First-principles data

HSE gives a substitutional Cu impurity at the Si site (Cu_Si) in 4H-SiC (4H polytype, charge -2, spin 1/2, on the hexagonal site of Si, about Cs symmetry, nucleus: Si with 4 C at 1.85 to 1.91 Å, 3.05 Å from the atom with the most spin, mean of 2 alike) (remark: rough, as it's sensitive to the k-mesh; the isotropic part lacks core polarization) a Si-29 contact hyperfine constant of 10.7 MHz and an axial component b of the ²⁹Si hyperfine tensor (A∥ = a + 2b) of -1.07 MHz.
PBEsol on HSE06 geometries gives an In–Sn defect pair (In_Si–Sn_Si) in Si (charge 0, spin 1/2, about C3v symmetry, nucleus: Si with 4 Si at 2.35 to 2.36 Å, 5.86 Å from the atom with the most spin, mean of 3 alike) (remark: the isotropic part lacks core polarization) a Si-29 contact hyperfine constant of -6.13 MHz and an axial component b of the ²⁹Si hyperfine tensor (A∥ = a + 2b) of -1.93 MHz.
DD-PBE0 on HSE06 geometries gives a C–vacancy defect pair (C_Si–V_Si) in α-quartz SiO2 (charge -3, spin 1/2, about C1 symmetry, nucleus: Si with 4 O at 1.60 to 1.62 Å, part of the defect, 4.0 Å from the atom with the most spin) (remark: HSE06, which gave the structure, may spread the hole too far; the isotropic part lacks core polarization) a Si-29 contact hyperfine constant of 0.02 MHz and an axial component b of the ²⁹Si hyperfine tensor (A∥ = a + 2b) of -0.21 MHz.
HSE gives C on Si's site next to a vacancy of N in beta-Si3N4 (P63/m) (charge -2, spin 1/2, on the N site with 3 Si at a mean 1.74 Å, about C1 symmetry, nucleus: Si with 3 N at 1.80 to 2.03 Å and 1 C at 1.97 Å, 1.97 Å from the atom with the most spin) (remark: the isotropic part lacks core polarization) a Si-29 contact hyperfine constant of -29.0 MHz and an axial component b of the ²⁹Si hyperfine tensor (A∥ = a + 2b) of 1.75 MHz.